Computed values

1. α-cristobalite SiO2(101) surface with 4.9 single silanol groups per nm², band of the antisymmetric N-C stretch of CH3 bonded to N (the higher in wavenumber of 2 such; one mode per cell) at the reacting site after the step O-H* + SiMe2(NMe2)2 → O-SiMe(NMe2)2* + CH4, computational cell 1.6 nm² in area: r²SCAN+rVV10 (remark: the product may have lower forms) average length of the stretching bonds 1.449 Å, bond-projected interatomic force constant in Cartesian coordinates 21.5 eV/Å²
2. 8-formula-unit perovskite CaTiO3 cell containing 1 Mg and 2 Nb in place of Ti atoms, most stable of the configurations tested, unstressed, P1 space group: r²SCAN+rVV10 (remark: not checked against measurements) ECN of Ti 5.8, maximum atomic displacement of Ti relative to its ideal position 0.12 Å, avg. bond distance for Mg 2.049 Å, shortest bond distance involving magnesium 2.030 Å, ECN of Mg 6, maximum atomic displacement of Mg relative to its ideal position 0.01 Å
3. polar orthorhombic (Pca21) ZrO2 with Sc on 3.12% of the cation sites and V on 3.12% of the cation sites, stress-free, one quasi-random Zr30ScVO64 cell, uniform polarization reversal through the tetragonal structure: DFT (PBEsol) (remark: not checked against measurements) ΔE(reversed − initial), same dopant site occupancy -0.6 meV per formula unit, c-axis spontaneous polarization, half the polarization change on switching 50.0 μC/cm2
4. clean Si(100)-p(2×2) with buckled dimers, C atom (bonded to 3 F and C; one of 2 alike) of intact adsorbed hexafluoroacetylacetone (enol), surface coverage 0.85 nm⁻²: PBEsol ΔSCF on r²SCAN+rVV10 geometries (remark: not checked against measurements; less sure, as electrons probably drifted into a level that the hole pulls down) core-level C 1s binding-energy shift relative to C bonded to 3 F and C in gaseous Hhfac, a mean over 2 such atoms -1.76 eV
5. pristine (-111) facet of m-ZrO2, C atom (in C9H21O3Ti; bonded to H, O and 2 C; one of 3 alike) of reacted Ti(OiPr)4 (split into C9H21O3Ti (on O and Zr) and C3H7O (on Zr)), surface coverage 0.56 nm⁻²: r²SCAN ΔSCF on r²SCAN+rVV10 geometries (remark: not checked against measurements; other products may be lower) core-level C 1s binding-energy shift (relative to C bonded to H, O and 2 C in gaseous Ti(OiPr)4) -0.19 eV, initial-state part of the C 1s shift (relative to C bonded to H, O and 2 C in gaseous Ti(OiPr)4) 0.91 eV, final-state (screening) part of the C 1s shift (relative to C bonded to H, O and 2 C in gaseous Ti(OiPr)4) -1.10 eV
6. HfZrO4 (P21), interstitial Li, an ordered alloy: DFT (r2SCAN) (remark: this charge state isn't settled) nearest-neighbour Li–O distance, charge state -1 1.82 Å
7. SiH3Cl on Ni/Si-terminated NiSi(111) with 1.9 Me-amd nm⁻² preadsorbed, 1.54 nm² cell, Me-amd: N,N'-dimethylacetamidinate: rev-vdW-DF2 (remark: an adsorbed state may be short-lived; the search may have missed a lower arrangement of the layer) max. Si-H bond length (adsorbate) 1.49 Å, d(Si–Cl) in the adsorbate 2.11 Å
8. decomposition of adsorbed OC(O)CFO to adsorbed CFO and adsorbed CO2 on the Ir(100) surface: harmonic transition-state theory on optB88-vdW//rev-vdW-DF2 (remark: the same calculation in rev-vdW-DF2 missed its lab check on barriers) log₁₀ of the forward rate constant kf (s⁻¹) at 200 °C 4.8, log₁₀ of the forward rate constant kf (s⁻¹) at 300 °C 6.1, log₁₀ of the forward rate constant kf (s⁻¹) at 400 °C 7.0, base-10 logarithm of the per-site reverse rate constant in s⁻¹ at 300 °C and unit coverages 0.1
9. H interstitial in amorphous In-Mg-O (In:Mg = 5:1), realization no. 5 of the 145-atom cell, electron chemical potential at the CBM, atomic reference ½H2: HSE06 (relaxed in HSE06) (remark: a learned potential made the glass; not checked against measurements) lowest defect formation energy over all sites, charge state +1 -1.43 eV, formation energy at the energetically preferred site for net charge -1, taking only the hydride form for the -1 state 1.04 eV, minimum E_form over sites (q = -1, hydroxyl next to 2 trapped electrons) 0.61 eV
10. isolated Au adatom at the A-type step (square microfacet) of Pt(111): DFT (PBEsol) nearest-neighbour distance to Pt at the foot of the step 2.69 Å, Bader charge at the step's foot -0.01 e, absolute value of the Hirshfeld magnetic moment at the step's foot 0.00 μ_B
11. low-density a-InGaZnO4 (ρ = 4.75 g/cm³), O atom (neighbours Ga at 1.84 Å (which has 4 O), In at 2.12 Å (3 O), Zn at 2.13 Å (4 O), In at 2.21 Å (6 O); 3.18 Å from the defect) at an O vacancy holding one H (charge -1; as H on metal; the missing O was bonded to 3 In; nearest metals In at 1.7 Å, In at 1.7 Å, In at 2.2 Å, Zn at 3.1 Å and Zn at 3.3 Å): LAK ΔSCF on r²SCAN geometries (remark: not checked against measurements; a learned potential made the glass; it may ionize in a larger cell; metals trap two of the electrons, and in HSE06 such forms are almost never as stable as charge +1; without the cell's charged background, about 0.2 eV higher per unit of positive charge) O 1s chemical shift in binding energy, referenced to the average of all O sites in the defect-free film -0.57 eV
12. monoclinic HfO2(001) slab supported on non-crystalline SiO2, O atom (bonded to 3 Si at 1.79 to 1.84 Å; 3.9 Å from the defect's centre; 4.8 Å into the amorphous SiO2 from the other interface) at an O vacancy (charge +2; 6.2 Å into the amorphous SiO2 from the interface) in a stack: PBEsol ΔSCF on HSE06 geometries (remark: atoms' shifts narrowly missed their lab check; one small model of the interface; includes a wider rearrangement of the stack; not converged with the cell's size) O 1s CLS vs. the same atom with the defect absent 2.32 eV, ΔEB^initial(O 1s) vs. the same atom without the defect 2.70 eV, screening part of the defect-induced O 1s core-level shift (same atom, with vs. without the defect) -0.38 eV
13. gaseous CuF(vtms), name: fluoro(vinyltrimethylsilane)copper: binary-encounter-Bethe (BEB) theory on G0W0 levels//ωB97X-D3(BJ) (remark: not checked against measurements) total electron impact ionisation cross-section at 10 eV 0.0359 Å², total electron impact ionisation cross-section at 12 eV 0.465 Å², total electron impact ionisation cross-section at 15 eV 2.12 Å², total electron impact ionisation cross-section at 20 eV 6.50 Å², total electron impact ionisation cross-section at 30 eV 13.2 Å², total electron impact ionisation cross-section at 50 eV 19.3 Å²
14. amorphous indium gallium zinc oxide with an atomic ratio of In:Ga:Zn = 3:2:1, In atom (neighbours O at 2.05, 2.15, 2.35 and 2.47 Å; H at 1.69 Å; nearest metal Ga at 3.12 Å; 1.69 Å from the defect) at an O vacancy holding one H (charge -1; as H on metal; the missing O was bonded to 2 In and 2 Ga; nearest metals Ga at 1.6 Å, Ga at 1.7 Å, In at 2.5 Å, In at 2.9 Å and In at 3.5 Å): LAK on r²SCAN geometries (remark: such values missed their lab check, which had only other elements; a learned potential made the glass; metals trap two of the electrons, and in HSE06 such forms are almost never as stable as charge +1; includes a lasting rearrangement of the glass) nuclear quadrupole interaction constant C_Q(¹¹⁵In) -460 MHz, ηQ 0.79
15. 4H-SiC, C-site vacancy complexed with Sc incorporated on the Si sublattice, 4H polytype, charge +1, on the C site with 4 Si at 1.88 to 1.90 Å and the Si site with 4 C at 1.88 to 1.89 Å, atom: Si with 3 C at 1.83 to 1.86 Å, 2.0 Å from the defect: DFT (r2SCAN) (remark: the vacancy's electrons may be shared out unevenly) QTAIM atomic charge of Si in the ground state 2.12 e, Δq_Bader(Si) relative to the pristine bulk -0.62 e
16. zincblende GaAs, Ca incorporated on the Ga sublattice, energetically preferred configuration in each charge state: DFT (r2SCAN) Ω_rel for q = -1 with EF at the valence-band maximum 21.3 Å^3, relaxation volume at charge -1, Fermi level at the bottom of the conduction band 3.6 Å^3, strain derivative of the defect formation energy, dE_f/dε, for biaxial tension in the (001) plane, q = -1, EF at the VBM -110 meV/%, strain derivative of the defect formation energy under uniaxial tension along [110], charge state -1, Fermi level at the VBM -54 meV/%
17. As-vacancy defect near the Al2O3–In0.5Ga0.5As(001) (cation-terminated) interface, 2.0 Å from interface 1 toward the In0.5Ga0.5As bulk, top cation-terminated (001) In0.5Ga0.5As/Al2O3 boundary, bonds to 2 Ga + 2 In: hybrid DFT (HSE06) (remark: one site in one model; this method missed its lab check) isotropic HFCC (115In) of the atom with the largest spin population, charge state -2 3314.4 MHz
18. monoclinic Ga2O3, N incorporated on the O sublattice complexed with Fe incorporated on the Ga sublattice, charge +1, spin 5/2, on the Ga site with 6 O at a mean 2.00 Å and the O site with 3 Ga at a mean 1.87 Å, about Cs symmetry, nucleus: O with 2 Ga at 1.83 to 1.95 Å and 1 Fe at 1.94 Å, 1.94 Å from the atom with the most spin, mean of 2 alike: hybrid DFT (HSE06) ¹⁷O Fermi contact term -13.7 MHz, ¹⁷O dipolar hyperfine coupling T (A∥ = a_iso + 2T) -2.08 MHz, ¹⁷O quadrupole coupling constant 4.05 MHz, quadrupolar asymmetry parameter ηQ 0.64, spin density integrated over the atom's Voronoi cell 0.145 electrons, Ns↑ − Ns↓ in the atom's PAW sphere 0.008 electrons
19. second transition state in the aqueous cleavage of the Ge-O bond of GeF3-OSi(OH)3 (a cluster model of a silicate of Ge) by H2O2 (keeping its O-O bond), 3 further explicit waters, etchant at 1 mol/L, associative path; at this point: Ge-O forms: ωB97M-V/SMD//B3LYP-D4 Wiberg bond index of the Ge–O bond to the leaving group 0.71, charge of the central Ge in Knizia's intrinsic atomic orbital scheme 1.89 e, q_IAO(leaving O) -0.98 e, forming-bond Ge–O Wiberg index 0.05
20. monoclinic HfO2, F at an interstitial site complexed with S incorporated on the O sublattice, charge 0, spin 1/2, on the O site with 3 Hf at a mean 2.08 Å, about C1 symmetry, nucleus: F with 3 Hf at 2.24 to 2.52 Å, 4 O at 2.38 to 2.55 Å and 1 S at 2.54 Å, part of the defect, 2.54 Å from the atom with the most spin: hybrid DFT (HSE06) (remark: this charge is never the stable one) spin density integrated over the atom's Voronoi cell 0.017 electrons, spin-up minus spin-down p occupation in the atom's PAW sphere 0.010 electrons
21. short-circuited metal-ferroelectric-metal stack of orthorhombic Pca2_1 HfO2(001) with NiO2-terminated LaNiO3(001) on both sides, t = 8 cation planes, cubic perovskite LaNiO3 electrode adopting the film lattice, abrupt interfaces, monodomain, P counted from cubic fluorite: r²SCAN+rVV10 (remark: not checked against measurements; the electrode is strained by up to 6.6%; an electrode reconstructed; sensitive to spin; a band edge is near the Fermi level in r2SCAN+rVV10, so carriers may spill into the film) electric displacement field at the center of the film 52.7 μC/cm2
22. Ru1 Ti1 (#221), Y diffusion by exchange with a vacancy, initial Y substitution on the Ru sublattice with an Ru vacancy, most stable pair places Y on a Ti site, chemical-potential bounds set by the pure elements or zero vacancy formation energy, no other compounds considered: PBEsol on r²SCAN geometries (remark: the same calculation in r2SCAN missed its lab check; a structure wasn't relaxed in its final electronic state; may not be converged with the cell's size; an upper bound; diffusion in real samples may be far faster) Ea for diffusion, equilibrium cv, Ru-rich 6.15 eV, Ea for diffusion, equilibrium cv, Ti-rich 4.64 eV
23. aqueous conversion of [Ti(C2O4)3]²⁻ (distorted octahedral, singlet, ligand bound by 6 carboxyl O) to [Ti(C2HO4)(C2O4)2(OH)]²⁻ (octahedral, singlet, ligand bound by 5 carboxyl O, protonated at carboxyl O), balanced by liquid water; ligand, in any protonation state: oxalate: ωB97M-V/SMD//B3LYP-D4 with no outer waters (remark: not checked against measurements) change in standard Gibbs free energy at 25 °C 23.5 kJ mol⁻¹
24. gas-phase abstraction Ta((CH3)3CN)(N(CH3)2)3 + CH3 → Ta((CH3)3CN)(CH3NCH2)(N(CH3)2)2 + CH4: transition-state theory with Eckart tunneling on ωB97M-V//ωB97X-D3(BJ) (remark: not checked against measurements) log10 per-collision reaction probability (HPL, 100 °C) -8.1, log10 per-collision reaction probability (HPL, 200 °C) -7.3, log10 per-collision reaction probability (HPL, 300 °C) -6.7, log10 per-collision reaction probability (HPL, 400 °C) -6.3